Simulation summary

## orthorhombic AgMg4Zn (Cmmm, orthorhombic)
HSE06 results
formation energy: -0.09 eV per atom